Computed values

Q: What does hybrid DFT (HSE06) give for the F-Ga pair (F(O)–Ga(Al)) in alpha-Al2O3 (R-3c) (charge 0, spin 1/2, about C1 symmetry, nucleus: O with 3 Al at 1.85 to 1.98 Å and 1 Ga at 2.02 Å, 2.02 Å from the atom with the most spin) (remark: this charge is never the stable one)?
A: The ¹⁷O A-tensor eigenvalue of smallest magnitude is -12.1 MHz, the intermediate-magnitude principal value of the ¹⁷O hyperfine tensor is -12.1 MHz, the largest-magnitude principal value of the ¹⁷O hyperfine tensor is -19.6 MHz and the core correction A1c to the ¹⁷O Fermi-contact hyperfine coupling is 1.49 MHz.

Q: What does hybrid DFT (HSE06) give for the W-Y pair (W(Hf)–Y(Hf)) in monoclinic HfO2 (charge 0, spin 1/2, about C1 symmetry, nucleus: O with 1 W at 1.92 Å, 1 Hf at 2.10 Å and 1 Y at 2.34 Å, 1.92 Å from the atom with the most spin)?
A: The ¹⁷O A-tensor eigenvalue of smallest magnitude is 6.71 MHz, the intermediate-magnitude principal value of the ¹⁷O hyperfine tensor is 9.03 MHz, the largest-magnitude principal value of the ¹⁷O hyperfine tensor is -14.6 MHz and the core correction A1c to the ¹⁷O Fermi-contact hyperfine coupling is 3.58 MHz.

Q: What does hybrid DFT (HSE06) give for Si on Zr's site next to Ti on Zr's site in monoclinic ZrO2 (P21/c) (charge +1, spin 1/2, about C1 symmetry, nucleus: O with 3 Zr at 2.03 to 2.21 Å, 2.79 Å from the atom with the most spin) (remark: a lower, rearranged state exists)?
A: The ¹⁷O A-tensor eigenvalue of smallest magnitude is -0.15 MHz, the intermediate-magnitude principal value of the ¹⁷O hyperfine tensor is -0.29 MHz, the largest-magnitude principal value of the ¹⁷O hyperfine tensor is -12.7 MHz and the core correction A1c to the ¹⁷O Fermi-contact hyperfine coupling is 3.36 MHz.

Task: estimate the hybrid DFT (HSE06) result for the S-S pair (S(O)–S(O)) in quartz (SiO2) (P3_221) (charge +1, spin 1/2, about C2 symmetry, nucleus: O with 2 Si at 1.59 to 1.63 Å, 3.17 Å from the atom with the most spin, mean of 2 alike).
Answer: ¹⁷O A-tensor eigenvalue of smallest magnitude 0.21 MHz, intermediate-magnitude principal value of the ¹⁷O hyperfine tensor 0.30 MHz, largest-magnitude principal value of the ¹⁷O hyperfine tensor -2.33 MHz and core correction A1c to the ¹⁷O Fermi-contact hyperfine coupling 0.58 MHz

Task: estimate the hybrid DFT (HSE06) result for vanadium (V, which isn't a vacancy) on Ti's site in rutile TiO2 (P42/mnm) (charge 0, spin 1/2, about C2v symmetry, nucleus: O with 1 V at 1.73 Å and 2 Ti at 2.11 to 2.12 Å, 1.73 Å from the atom with the most spin) (remark: its structure isn't quite that of the measured centre).
Answer: ¹⁷O A-tensor eigenvalue of smallest magnitude 5.78 MHz, intermediate-magnitude principal value of the ¹⁷O hyperfine tensor 8.09 MHz, largest-magnitude principal value of the ¹⁷O hyperfine tensor 15.4 MHz and core correction A1c to the ¹⁷O Fermi-contact hyperfine coupling -8.94 MHz

Q: What does hybrid DFT (HSE06) give for Os at the Ge position (Os(Ge)) in tetragonal GeO2 (charge +1, spin 3/2, about D2h symmetry, nucleus: O with 2 Ge at 1.90 to 1.95 Å and 1 Os at 1.93 Å, 1.93 Å from the atom with the most spin, mean of 4 alike) (remark: the ground state is unsure)?
A: The ¹⁷O A-tensor eigenvalue of smallest magnitude is 0.02 MHz, the intermediate-magnitude principal value of the ¹⁷O hyperfine tensor is 4.91 MHz, the largest-magnitude principal value of the ¹⁷O hyperfine tensor is -14.4 MHz and the core correction A1c to the ¹⁷O Fermi-contact hyperfine coupling is 5.34 MHz.

Q: What does hybrid DFT (HSE06) give for the Mg-vacancy pair (Mg(Ti)–V(O)) in tetragonal SrTiO3 (I4/mcm) (charge +1, spin 1/2, on the O site with 4 Sr and 2 Ti at a mean 2.49 Å, about C1 symmetry, nucleus: O with 2 Ti at 1.90 to 2.05 Å and 2 Sr at 2.62 to 2.68 Å, 2.85 Å from the atom with the most spin) (remark: this charge is never the stable one; some of the distortion may be the host's own)?
A: The ¹⁷O A-tensor eigenvalue of smallest magnitude is 0.49 MHz, the intermediate-magnitude principal value of the ¹⁷O hyperfine tensor is 0.55 MHz, the largest-magnitude principal value of the ¹⁷O hyperfine tensor is -15.4 MHz and the core correction A1c to the ¹⁷O Fermi-contact hyperfine coupling is 4.58 MHz.

Task: estimate the hybrid DFT (HSE06) result for Ti at the Hf position (Ti(Hf)) in hafnon (HfSiO4) (charge -2, spin 1, about Cs symmetry, nucleus: O with 1 Si at 1.59 Å, 1 Hf at 2.00 Å and 1 Ti at 2.71 Å, 2.71 Å from the atom with the most spin).
Answer: ¹⁷O A-tensor eigenvalue of smallest magnitude -13.8 MHz, intermediate-magnitude principal value of the ¹⁷O hyperfine tensor -13.9 MHz, largest-magnitude principal value of the ¹⁷O hyperfine tensor -18.3 MHz and core correction A1c to the ¹⁷O Fermi-contact hyperfine coupling 0.67 MHz

Task: estimate the hybrid DFT (HSE06) result for Mg on Ga's site next to Mg on Ga's site in beta-Ga2O3 (C2/m) (charge +1, spin 3/2, on the Ga site with 6 O at a mean 2.00 Å and the Ga site with 6 O at a mean 2.00 Å, about C1 symmetry, nucleus: O with 3 Ga at 1.89 to 2.01 Å, 4.05 Å from the atom with the most spin).
Answer: ¹⁷O A-tensor eigenvalue of smallest magnitude -3.05 MHz, intermediate-magnitude principal value of the ¹⁷O hyperfine tensor -3.26 MHz, largest-magnitude principal value of the ¹⁷O hyperfine tensor -52.5 MHz and core correction A1c to the ¹⁷O Fermi-contact hyperfine coupling 14.2 MHz

Task: estimate the hybrid DFT (HSE06) result for an oxygen–silicon divacancy (V(O)–V(Si)) in zircon (ZrSiO4) (charge -1, spin 1/2, about C1 symmetry, nucleus: O with 2 Zr at 2.07 to 2.15 Å and 1 O at 2.23 Å, with the most spin) (remark: this charge is never the stable one).
Answer: ¹⁷O A-tensor eigenvalue of smallest magnitude 70.5 MHz, intermediate-magnitude principal value of the ¹⁷O hyperfine tensor 72.5 MHz, largest-magnitude principal value of the ¹⁷O hyperfine tensor -318 MHz and core correction A1c to the ¹⁷O Fermi-contact hyperfine coupling 112 MHz

Task: estimate the hybrid DFT (HSE06) result for Pd at the Zn position (Pd(Zn)) in zincite (ZnO) (charge +2, spin 1, about C3v symmetry, nucleus: O with 4 Zn at 1.94 to 1.98 Å, 4.97 Å from the atom with the most spin, mean of 6 alike).
Answer: ¹⁷O A-tensor eigenvalue of smallest magnitude -0.17 MHz, intermediate-magnitude principal value of the ¹⁷O hyperfine tensor -0.21 MHz, largest-magnitude principal value of the ¹⁷O hyperfine tensor -3.65 MHz and core correction A1c to the ¹⁷O Fermi-contact hyperfine coupling 0.92 MHz

Task: estimate the hybrid DFT (HSE06) result for the Ti-H pair (Ti(Mg)–H(i)) in rock-salt MgO (charge 0, spin 1/2, about Cs symmetry, nucleus: O with 5 Mg at 2.11 to 2.14 Å and 1 Ti at 2.15 Å, 2.15 Å from the atom with the most spin, mean of 2 alike).
Answer: ¹⁷O A-tensor eigenvalue of smallest magnitude -1.73 MHz, intermediate-magnitude principal value of the ¹⁷O hyperfine tensor 2.72 MHz, largest-magnitude principal value of the ¹⁷O hyperfine tensor 3.17 MHz and core correction A1c to the ¹⁷O Fermi-contact hyperfine coupling 0.18 MHz

Task: estimate the hybrid DFT (HSE06) result for the Hf-vacancy pair (Hf(Y)–V(O)) in cubic Y2O3 (charge 0, spin 1/2, on the Y site with 6 O at a mean 2.28 Å, about C1 symmetry, nucleus: O with 4 Y at 2.23 to 2.29 Å, 4.51 Å from the atom with the most spin).
Answer: ¹⁷O A-tensor eigenvalue of smallest magnitude -6.76 MHz, intermediate-magnitude principal value of the ¹⁷O hyperfine tensor -6.88 MHz, largest-magnitude principal value of the ¹⁷O hyperfine tensor -11.5 MHz and core correction A1c to the ¹⁷O Fermi-contact hyperfine coupling 0.91 MHz

Task: estimate the hybrid DFT (HSE06) result for B on Si's site next to O on N's site in Si2N2O (Cmc21) (charge +1, spin 1/2, about C1 symmetry, nucleus: O with 2 Si at 1.61 to 1.66 Å, 2.73 Å from the atom with the most spin).
Answer: ¹⁷O A-tensor eigenvalue of smallest magnitude -4.64 MHz, intermediate-magnitude principal value of the ¹⁷O hyperfine tensor -4.68 MHz, largest-magnitude principal value of the ¹⁷O hyperfine tensor -16.6 MHz and core correction A1c to the ¹⁷O Fermi-contact hyperfine coupling 2.97 MHz

Task: estimate the hybrid DFT (HSE06) result for Mn at the Hf position (Mn(Hf)) in ordered Hf0.5Zr0.5O2 (Pc) (polar orthorhombic phase, Hf and Zr in alternate (001) planes, charge -1, spin 2, about C1 symmetry, nucleus: O with 1 Mn at 1.93 Å, 1 Hf at 2.14 Å and 1 Zr at 2.19 Å, 1.93 Å from the atom with the most spin).
Answer: ¹⁷O A-tensor eigenvalue of smallest magnitude -0.58 MHz, intermediate-magnitude principal value of the ¹⁷O hyperfine tensor -2.29 MHz, largest-magnitude principal value of the ¹⁷O hyperfine tensor 5.65 MHz and core correction A1c to the ¹⁷O Fermi-contact hyperfine coupling -0.46 MHz

Q: What does hybrid DFT (HSE06) give for Re incorporated on the Sn sublattice in rutile O₂Sn (P4₂/mnm) (charge +2, spin 1/2, about D2h symmetry, nucleus: O with 3 Sn at 2.04 to 2.07 Å, 5.67 Å from the atom with the most spin, mean of 4 alike)?
A: The ¹⁷O A-tensor eigenvalue of smallest magnitude is -0.48 MHz, the intermediate-magnitude principal value of the ¹⁷O hyperfine tensor is -0.49 MHz, the largest-magnitude principal value of the ¹⁷O hyperfine tensor is -1.05 MHz and the core correction A1c to the ¹⁷O Fermi-contact hyperfine coupling is 0.09 MHz.